Computed values

Q: What does M06-2X give for Ba2AgCuTe2F2 (P-4m2) (at 3 GPa)?
A: The computed direct band gap is 5.101 eV.

Task: estimate the LDA (VWN) result for YInS2 (R3m).
Answer: electron effective mass 0.49 m0

Task: estimate the HSE06 result for Pt2CoAl (P4/mmm).
Answer: elastic stiffness constant C$_{13}$ 163.6 GPa, elastic stiffness constant C$_{33}$ 280.2 GPa, elastic stiffness constant C$_{44}$ 103.6 GPa, largest atomic spin magnetic moment 2.106 μ_B, Hill-averaged Poisson ratio 0.329 and aggregate compressional wave velocity V$_P$ 4.640 km/s

Task: estimate the r2SCAN result for TaV (P4/mmm, No. 123) ((3,3) superlattice).
Answer: cell volume per atom 15.8 Å^3/atom

Q: What does r2SCAN give for BeCdSi2P4 (I-4)?
A: The bulk elastic modulus is 91 GPa.

Task: estimate the MACE-MPA-0 (machine-learned potential) result for Ba$_2$SiGeO$_6$ (Fm-3m, No. 225).
Answer: E$_{form}$ -2.40 eV per atom

Q: What does PBEsol give for NbRhAl2 (P4/mmm)?
A: The cell volume per atom is 14.7 Å^3/atom.

Q: What does TASK give for Al$_4$P$_2$AsSb (P-42m, No. 111)?
A: The harmonic average of the effective mass of holes over crystal directions is 0.315 m0.

Q: What does vdW-DF-cx give for Ba$_2$Sn$_3$O$_8$ (C2/m, No. 12)?
A: The cell volume per atom is 16.2 Å^3/atom.

Q: What does HSE06 give for Zn$_4$SeTe$_3$ (P3m1, No. 156) (remark: without LO-TO splitting)?
A: The highest optical phonon frequency at Γ is 219 cm^-1.

Task: estimate the r²SCAN+D3(BJ) result for Hf2SnS2Se4 (P3m1).
Answer: cell volume per atom 24.6 Å^3/atom

Q: What does HSE06 give for AlRuAs (P4/nmm, No. 129)?
A: The cell volume per atom is 15.7 Å^3/atom.

Task: estimate the r2SCAN result for Cs4Li4Te3S (I4mm).
Answer: wavenumber of the lowest-lying optical phonon at the Brillouin zone centre (negative if imaginary) 35.43 cm^-1, direction-averaged optical dielectric constant 4.168, orientationally averaged refractive index in the long-wavelength limit 2.042 and optical birefringence (extraordinary minus ordinary) -0.079

Task: estimate the GLLB-SC result for Mg$_2$CdO$_3$ (P-3m1, No. 164).
Answer: computed band-gap energy 4.15 eV

Task: estimate the r2SCAN result for Sr$_2$AuAs (R-3m, No. 166) (remark: without LO-TO splitting).
Answer: highest optical phonon frequency at Γ 152 cm^-1

Task: estimate the PET-OMat-S (machine-learned potential) result for GaAl$_2$N$_3$ (P3m1, No. 156) (+1% equibiaxial strain in (0001)).
Answer: κ$_l$,avg (300 K) 107.6 W m⁻¹ K⁻¹, κ$_{lat}$ ⊥ c at room temperature 126.9 W m⁻¹ K⁻¹, lattice thermal conductivity κ$_L$ along c at room temperature 68.94 W m⁻¹ K⁻¹ and κ$_l$,avg (300 K, no isotope scattering) 113.0 W m⁻¹ K⁻¹

Task: estimate the vdW-DF-cx result for MgGeP2 (Pna21).
Answer: cell volume per atom 22.7 Å^3/atom

Q: What does r²SCAN+rVV10 give for Cd$_2$Zn$_3$Te$_5$ (I-4m2, No. 119) (remark: doubtful: it includes the strain energy of another functional's geometry)?
A: The E$_{form}$ is -0.51 eV per atom.

Q: What does LDA give for HfTiSe$_4$ (P2/m, No. 10)?
A: The near-Fermi-level density of states (DOS, window half-width ≈ 0.2 eV) is 0.263 states/eV per atom.

Task: estimate the rMS-RPBEl result for InAlPAs (Pmm2, No. 25) (+0.75% strain applied along the [001] axis).
Answer: cell volume per atom 24.8 Å^3/atom

Q: What does HSE06 give for In$_5$As$_4$Sb (R3m, No. 160) (uniaxial ε_[11-20] = +1.5%, ε$_⊥$ = 0)?
A: The E(ε) − E(0) is 1.899 meV per atom and the uniaxial tensile stress (negative in compression) is 1.388 GPa.

Q: What does PBEsol+DMFT give for IrRu (Pmmn, No. 59)?
A: The max. long-lived d moment (PM state) is 0.100 μ_B, the instantaneous d-shell moment (maximum over sites) is 1.581 μ_B and the effective mass enhancement is 1.113.

Task: estimate the PET-OMat-S+D3(BJ) (machine-learned potential) result for Zr$_2$PbGeS$_6$Se$_2$ (Cm, No. 8) (under an applied pressure of 3 GPa).
Answer: wavenumber of the lowest-lying optical phonon at the Brillouin zone centre (negative if imaginary) 40.18 cm^-1

Task: estimate the AM05 result for C15 NbCr$_2$ (remark: without LO-TO splitting).
Answer: highest optical phonon frequency at Γ 413 cm^-1